Simulation summary

r2SCAN run on NbRu₃V₂ (space group P4/mmm, No. 123) finished: electrons per atom (filled shells, Nb 4d) = 4.2, band centre from the Fermi level (filled shells, Nb 4d) = -2.27 eV, electrons per atom (filled shells, V 3d) = 3.8, band centre from the Fermi level (filled shells, V 3d) = -3.04 eV, electrons per atom (filled shells, Ru 4d) = 7.3, band centre from the Fermi level (filled shells, Ru 4d) = -3.32 eV
r2SCAN run on CaCu₄Si₄Y (space group P4/mmm, No. 123) finished: plasma frequency = 5.01 eV, rms Fermi velocity = 7.96 ×10⁵ m/s, resistivity times mean free path = 16.1 ×10⁻¹⁶ Ω m², lowest plasma frequency = 4.78 eV, highest plasma frequency = 5.12 eV, resistivity times mean free path along best axis = 15.7 ×10⁻¹⁶ Ω m²
r2SCAN run on Ca₂CuIn₃ (space group Pmm2, No. 25) finished: interband ε2 (3 eV) = 10, interband ε2 (5 eV) = 4.9
r2SCAN run on BiGaO₆Sr₃ (space group P2₁/c, No. 14) finished: quadrupole coupling size (Ga) = 35.3 MHz, highest NQR line (Ga) = 17.7 MHz